PET-OMat-S (machine-learned potential) run on NaRhTe2 (R3m) finished: incompressibility = 38 GPa
PET-MAD-S 1.6 (machine-learned potential) run on ordered Ti2In0.5Al0.5C (P-6m2) finished: incompressibility = 133 GPa
Stillinger-Weber (force field) run on ordered Hg0.75Zn0.25S0.25Te0.75 (Amm2) finished: incompressibility = 49 GPa
PET-OMat-S (machine-learned potential) run on Ba2NiHg (R3m) finished: incompressibility = 19 GPa
HSE06 hybrid DFT run on ordered WGe0.5Si1.5 (P4mm) finished: incompressibility = 229 GPa
PET-OMAD-S (machine-learned potential) run on Sn7C (P-43m) finished: incompressibility = 53 GPa
SevenNet-l3i5 (machine-learned potential) run on MgZr4Ag (P4/mmm) finished: incompressibility = 76 GPa
PET-OMat-S (machine-learned potential) run on Cs2LaBiSe4 (P2/m) finished: incompressibility = 30 GPa
DFT (PBEsol) run on RbAuS (Cmcm) finished: incompressibility = 15 GPa
SevenNet-l3i5 (machine-learned potential) run on BaSrF4 (P4/mmm) finished: incompressibility = 63 GPa
rVV10 run on ordered GaGeTe0.25S0.75 (Pm) finished: incompressibility = 35 GPa
PET-OMAD-S (machine-learned potential) run on MgHg2ZnS4 (I-42m) finished: incompressibility = 62 GPa
DFT (PBEsol) run on NbW2Mo5 (I4/mmm) finished: incompressibility = 280 GPa
MACE-MPA-0 (machine-learned potential) run on InGa3AsBi3 (Amm2) finished: incompressibility = 42 GPa
PET-MAD-S 1.6 (machine-learned potential) run on BaMg2InGa (I4mm) finished: incompressibility = 35 GPa
DFT (PBEsol) run on TlK4CuO2S (P4/mmm) finished: incompressibility = 29 GPa
SevenNet-0 (machine-learned potential) run on Ca2MgSe3 (P-3m1) finished: incompressibility = 53 GPa
DFT (PBEsol) run on CaPt3Cu2 (P6/mmm) finished: incompressibility = 162 GPa
DFT-LDA run on Al4P3N (Pm-3m) finished: incompressibility = 125 GPa
MACE-MPA-0 (machine-learned potential) run on CrCu3Te3Se (R3m) finished: incompressibility = 24 GPa
DFT (PBEsol) run on ZrTiVO (Immm) finished: incompressibility = 171 GPa
DFT (PBEsol) run on CaBi2O6 (P-31m) finished: incompressibility = 86 GPa
PET-MAD-S 1.6 (machine-learned potential) run on Ba2RuRhSn2 (P-4m2) finished: incompressibility = 38 GPa
PET-OMat-S+D3(BJ) (machine-learned potential) run on CuSi2P3 (Imm2) finished: incompressibility = 102 GPa
DFT-LDA run on Sc2AuIn (P4/mmm) finished: incompressibility = 102 GPa
DFT (PBEsol) run on Pt3S2SeOTe2 (Cm) finished: incompressibility = 51 GPa
rVV10 run on B3P2N (Cmcm) finished: incompressibility = 84 GPa
HSEsol+SOC run on SrGeF6 (R-3) finished: incompressibility = 5 GPa
PET-MAD-S 1.6+D3(BJ) (machine-learned potential) run on ordered SnS0.5Se1.5 (C2/m) finished: incompressibility = 34 GPa
MACE-MPA-0 (machine-learned potential) run on Ba3LaC4 (I4/mmm) (remark: doubtful: it relaxed to a cell whose proportions differ from the given one's by over 8%) finished: incompressibility = 43 GPa
vdW-DF3-opt2 run on ordered Mg0.25Zn0.75Se (P-43m) finished: incompressibility = 58 GPa
EAM (force field) run on Ti2AuAgAl2 (P-6m2) finished: incompressibility = 95 GPa